{"compound": "chlorine loss from adsorbed SiCl₄ (SiCl₄* → SiCl₃* + Cl*) on the Si/Ti-terminated C54-TiSi₂(131) slab with bulk axes a < b < c", "method": "RPBE//rev-vdW-DF2", "energy of the transition state relative to the gas-phase reactant [eV]": 0.38}
{"compound": "isolated He⁰–Kr⁰ atom pair", "system": "classical trajectories on the repulsive branch of the lowest potential curve found, at the stated c.m. energy", "method": "scalar-relativistic LDA", "remark": "the same calculation in r2SCAN missed its lab check on noble gases' repulsion below 80 eV", "momentum-transfer cross section (at 100 eV) [Å²]": 1.62, "momentum-transfer cross section (at 300 eV) [Å²]": 0.759, "momentum-transfer cross section (at 1000 eV) [Å²]": 0.276, "momentum-transfer cross section (at 3000 eV) [Å²]": 0.0968}
{"compound": "F/Si(100)-p(2×2) (single adatom, clean surface with buckled dimers)", "method": "transition-state theory on rev-vdW-DF2", "remark": "the same calculation in r2SCAN+rVV10 missed its lab check on barriers; the prefactor is assumed, and may be tenfold off", "rate per path of hopping in the easiest direction (25 °C) [s⁻¹]": 3.6e-15, "rate per path of hopping in the easiest direction (100 °C) [s⁻¹]": 1.4e-09, "rate per path of hopping in the easiest direction (250 °C) [s⁻¹]": 0.0033, "rate per path of hopping in the easiest direction (400 °C) [s⁻¹]": 12}
{"compound": "wurtzite GaN", "space_group": "P63mc", "system": "Ge on Ga's site next to interstitial N, charge 0, Cs symmetry, local vibrational mode: the 5th highest of 5, in a phonon gap", "method": "DFT-r2SCAN", "remark": "its lab check passed, but had no case like this", "harmonic wavenumber [cm-1]": 372, "harmonic wavenumber (¹⁵N in place of ¹⁴N at the defect's N) [cm-1]": 368}
{"compound": "TiAl (titanium monoaluminide)", "space_group": "P4/mmm", "system": "bound C–vacancy pair, with the vacancy on the Al site,, C surrounded by 4 Ti and 1 Al, including the cost of creating the vacancy, relative to C in diamond and pure elemental Al", "method": "PBEsol on rescaled r²SCAN geometries", "remark": "not checked against measurements; run without spin, though r2SCAN would give the crystal moments", "solution energy (without zero-point energy) [eV]": 2.02}
{"compound": "one Se atom on substrate-free graphene with a hexagonal six-vacancy cluster and N_C substitutions at its 6 rim sites", "system": "at its deepest site", "method": "r²SCAN+rVV10", "remark": "the spin state depends on the k-mesh", "net spin moment [μB]": 0.98}
{"compound": "gaseous Ge(O)Me2⁻", "system": "doublet, anion of: dimethyloxogermanium", "method": "ωB97X-D3(BJ)", "Hirshfeld charge on the Ge atom [e]": 0.09, "Hirshfeld charge on the O atom [e]": -0.62, "Hirshfeld charge on each methyl ligand [e]": -0.23, "Hirshfeld spin population on the Ge atom": 0.56, "Hirshfeld spin population on the O atom": 0.23, "Hirshfeld spin population on each methyl ligand": 0.11}
{"compound": "dipolar dissociation (DD) channel e⁻ + ReO₂H → H⁻ + [ReO₂]⁺ + e⁻ (gas phase)", "method": "PBE0-D3(BJ)//ωB97X-D3(BJ)", "remark": "not checked against measurements; a ground state's spin is unsure", "thermochemical threshold energy at 0 K [eV]": 11.92}
{"compound": "amorphous In-Ga-Zn oxide (In:Ga:Zn = 4:2:3)", "system": "O atom (bonded to 1 In, 1 Ga and 2 Zn; to 1 In and 2 Zn without the defect; 3.22 Å from the defect) at an O vacancy holding two H (charge +2; as one H on metal and a hydroxyl; the missing O was bonded to 3 In and 1 Zn; nearest metals In at 2.0 Å, Zn at 2.1 Å, In at 2.3 Å, In at 2.7 Å and Ga at 3.1 Å)", "method": "DFT-r2SCAN", "remark": "not checked against measurements; a learned potential made the glass; without the cell's charged background, about 0.2 eV higher per unit of positive charge; with the core hole its sign may differ", "initial-state O 1s binding-energy shift (relative to its element's mean in the defect-free film) [eV]": 0.36, "initial-state O 1s binding-energy shift (relative to the same atom without the defect) [eV]": 0.95}
{"compound": "bond-breaking step that turns adsorbed SiClI into adsorbed SiI plus chlorine adatom on Co/Si-terminated CoSi(100)", "method": "harmonic transition-state theory on optB88-vdW//rev-vdW-DF2", "remark": "the same calculation in rev-vdW-DF2 missed its lab check on barriers", "log10 of the forward rate constant in s⁻¹ (200 °C)": 9.8, "log10 of the forward rate constant in s⁻¹ (300 °C)": 10.3, "log10 of the forward rate constant in s⁻¹ (400 °C)": 10.6, "log10 of the backward rate constant in s⁻¹ (300 °C, per site at unit coverages)": 9.5}
{"compound": "amorphous In-Ga-Zn oxide (In:Ga:Zn = 3:2:1)", "system": "102 O atoms, defect-free, quenched sample 2", "method": "r²SCAN with semicore states", "remark": "such values missed their lab check; a learned potential made the glass", "mean size of the quadrupole coupling C_Q of ¹⁷O (over all) [MHz]": 3.79, "mean size of the quadrupole coupling C_Q of ¹⁷O (over the 55 bonded to 3 metals) [MHz]": 4.84, "mean size of the quadrupole coupling C_Q of ¹⁷O (over the 46 bonded to 4 metals) [MHz]": 2.61}
{"compound": "the gas-phase reaction ZnH(NEtMe) → Zn + HNEtMe", "method": "ωB97M-V//PBE0-D3(BJ)", "remark": "not checked against measurements; spin-contaminated", "activation enthalpy at 298 K (one step) [kJ/mol]": 258.1, "Gibbs energy of activation at 298 K and 1 bar (one step) [kJ/mol]": 257, "Gibbs energy of activation at 500 K and 1 bar (one step) [kJ/mol]": 256, "Gibbs energy of activation at 700 K and 1 bar (one step) [kJ/mol]": 256}
{"compound": "the gas-phase reaction [Y(NEt2)3]2 → 2 Y(NEt2)3", "method": "a collision-limit estimate on ωB97M-V//PBE0-D3(BJ)", "remark": "not checked against measurements", "log10 of an upper bound on the high-pressure rate constant in s⁻¹ (200 °C)": -4.0, "log10 of an upper bound on the high-pressure rate constant in s⁻¹ (300 °C)": 0.2, "log10 of an upper bound on the high-pressure rate constant in s⁻¹ (400 °C)": 3.2}
{"compound": "one Se atom on free-standing monolayer 1H-WS2 with one S vacancy in the upper face", "method": "rev-vdW-DF2 on r²SCAN+rVV10 geometries", "remark": "r2SCAN+rVV10 missed the one such barrier measured; bonds of the sheet break open; the guest pulls one of the sheet's atoms from its place; partly strain, at r2SCAN+rVV10's lattice constant", "energy relative to the free atom (at the transition state for passing through) [eV]": 2.76}
{"compound": "In-Ga-Zn oxide (amorphous, 1:2:1 metal atomic ratio)", "system": "In atom (neighbours O at 2.14, 2.14, 2.17, 2.18 and 2.23 Å; nearest metal Zn at 2.88 Å; 4.31 Å from the defect) at an O vacancy holding one H (charge 0; as H on metal; the missing O was bonded to 2 In, 1 Ga and 1 Zn; nearest metals In at 1.7 Å, Zn at 1.9 Å, Ga at 2.5 Å, In at 2.7 Å and Zn at 3.9 Å)", "method": "LAK on r²SCAN geometries", "remark": "not checked against measurements; a learned potential made the glass; the isotropic part lacks core polarization; this form is never the stable one in HSE06", "isotropic ¹¹⁵In hyperfine coupling [MHz]": 72.6, "principal ¹¹⁵In hyperfine value (smallest in size) [MHz]": 72.1, "principal ¹¹⁵In hyperfine value (middle in size) [MHz]": 72.4, "principal ¹¹⁵In hyperfine value (largest in size) [MHz]": 73.2}
{"compound": "adsorbed CH₃C(CH₂)CH₃ on Mo(111)", "method": "rev-vdW-DF2", "zero-point energy change on adsorption [eV]": -0.06, "net Bader charge on the adsorbate [e]": -0.76, "work function change on adsorption (one adsorbate per 1.2 nm²) [eV]": -0.44, "highest harmonic wavenumber of the adsorbate [cm-1]": 2994}
{"compound": "a-Si₂N₂O surface (1.7 NH₂ nm⁻², 3.4 OH nm⁻², 3.4 NH nm⁻²)", "system": "band of the bend of OH bonded to Si (mixed with the rock of NH2 bonded to Si; the 3rd highest in wavenumber of 3 such; one mode per cell), cell area 1.2 nm²", "method": "DFT-PBEsol", "remark": "such values missed their lab check in r2SCAN+rVV10; one small patch, and a learned potential made the glass", "harmonic wavenumber [cm-1]": 829}
{"compound": "LuSi", "space_group": "Cmcm", "system": "interstitial Lu", "method": "RPBE + transition-state theory with r²SCAN vibrations", "remark": "the same calculation in r2SCAN missed its lab check on diffusion in compounds; its lowest form is Lu on Si's site plus Si interstitial", "log10 of the defect's own diffusion coefficient in cm²/s at 300 °C (along c)": -15.8}
{"compound": "O-terminated TiN(111) with 1 ML O on the sites of the next N layer and H on 1/3 of the O atoms", "system": "reaction OH* + AcOH → OAc* + H2O (AcOH = acetic acid), 0.93 nm² supercell", "method": "RPBE//r²SCAN+rVV10", "remark": "r2SCAN+rVV10 missed its lab check on barriers; a lower path may exist; the saddle may be that of another motion", "activation barrier (from the adsorbed state) [eV]": 2.72, "transition-state energy (relative to the separated reactants) [eV]": 2.43}
{"compound": "the gas-phase dissociation AsFBr2⁻ → AsBr2 + F⁻", "method": "ωB97M-V//ωB97X-D3(BJ)", "remark": "not checked against measurements", "dissociation energy at 0 K [eV]": 2.92}
{"compound": "WSi₂ (tungsten silicide)", "space_group": "I4/mmm", "system": "C11b, uniaxial strain ⊥ (100), transverse lattice vectors fixed", "method": "DFT-r2SCAN", "remark": "past the first instability in r2SCAN", "distance between the Si-Si neighbours that the load stretches most (at 18% tensile strain) [Å]": 2.834, "distance between the Si-Si neighbours that the load stretches most (at 21% tensile strain) [Å]": 2.872, "distance between the Si-Si neighbours that the load stretches most (at 24% tensile strain) [Å]": 2.910, "distance between the Si-Si neighbours that the load stretches most (at 27% tensile strain) [Å]": 2.949}
{"compound": "Nb(110) with 7.3 F per nm² on its terrace", "system": "etch step *NbOF2 + *F → NbOF3(g) (the Nb is an adatom, and takes F from the terrace), 1.23 nm² cell", "method": "transition-state theory on rev-vdW-DF2//r²SCAN+rVV10", "remark": "not checked against measurements; a higher saddle may lie on the way; its electronic state is in doubt; the products lie above the transition state", "log10 of the rate constant of crossing the barrier in s⁻¹ (25 °C)": 8.9, "log10 of the rate constant of crossing the barrier in s⁻¹ (250 °C)": 10.4, "log10 of the rate constant of crossing the barrier in s⁻¹ (600 °C)": 11.2}
{"compound": "CH₃C(ads) on Al₃Sc(111), mixed Al–Sc termination", "system": "surface cell area 1.16 nm²", "method": "r²SCAN+rVV10//rev-vdW-DF2", "remark": "not checked against measurements; the surface itself rearranges; lies above a mixture of thinner and denser layers in rev-vdW-DF2", "mean formation energy per adsorbate (7.7 per nm², against CH4(g) and H2(g)) [eV]": 2.28}
{"compound": "Ge (Fd-3m) doped with 1.85 at.% substitutional P (8.1×10²⁰ cm⁻³)", "system": "neutral dopants on a regular lattice, r2SCAN cell of the dopant-free crystal, SOC off, L valley used for the CBM", "method": "LAK on r²SCAN geometries", "remark": "not checked against measurements; the Fermi level is uncertain; the sampled k-points may miss some valleys", "Fermi level above the conduction band edge [eV]": 0.429}